DFT results

Compound, Space group, System, Theory, Result
C11H17NO3, P1, -1.5% uniaxial strain along [001], r2SCAN+D3(BJ), calculated smallest valence-to-conduction band gap at the same k-point 4.626 eV
Cs2Na2NiPdSe4, Pmm2, -, HSE06, E_f -0.89 eV atom⁻¹
CaPbTeO6, P312, -, MACE-MPA-0 (machine-learned potential), bulk modulus K 86 GPa
Cs2NaBiBr6, Fm-3m, -, HSE06, volume 38.5 Å³/atom
Pb3SnSe3Te, Amm2, -3% biaxial strain in the (001) plane, PBEsol, ΔE vs. the undeformed cell 17.62 meV per atom; half-trace of the in-plane stress tensor (compression negative) -3.241 GPa
BaMn3O6, C2/m, -, PBE+U, lattice constant a 21.23 angstrom; b lattice parameter 4.048 angstrom; c 5.768 angstrom; angle between the a and c axes of the conventional cell 98.40 deg
NdAlSi2, P-3m1, +0.8% biaxial strain in the (0001) plane, HISS, mean density of states in a window of roughly ±0.2 eV centred on EF 0.254 states/eV per atom; degree of spin polarisation around EF 0.57 %; highest spin moment of any atom 3.039 μB; ΔE vs. the undeformed cell 1.360 meV per atom; half-trace of the in-plane stress tensor (compression negative) 1.335 GPa
BeCu2PbSe4, Fmm2, -, HSE06, mean density of states in a window of roughly ±0.4 eV centred on EF 0.211 states/eV per atom